DFT results

orthorhombic La3Ag4Sn4 [Immm, no. 71] | r²SCAN+SOC | density of states within about 0.4 eV of the Fermi level: 0.261 states/eV per atom
rhombohedral Pb2STe [R-3m, no. 166] | r²SCAN | volume: 30.5 Å³/atom
SeS [P4/mmm] | PW91 (remark: doubtful: it includes the strain energy of another functional's geometry) | energy of mixing from S and Se in the Pm-3m structure: 10.22 meV/atom
rhombohedral TiCrC2(11-20) [R-3m, no. 166], slab thickness = 7.3 Å | PBEsol (remark: doubtful) | surface energy: 3.12 J/m2
monoclinic AuGaGeTe2Se2 [C2, no. 5] | PBE+D3(BJ) (remark: doubtful: it includes the strain energy of another functional's geometry) | energy of formation: -0.18 eV/atom
trigonal Si6C5Ge [P31m, no. 157], neutral carbon vacancy (V_C) (site 2 of 2), 36-site supercell | r²SCAN | computed widest gap near the Fermi level: 0.561 eV | computed gap between filled and empty levels: 0.000 eV
tetragonal FeCoNi [I4mm, no. 107] | PBE | volume: 11.2 Å³/atom
triclinic Al5In3Ga4As12 [P1, no. 1] | PBE | mean distance from Al to its 4 nearest neighbours: 2.488 Å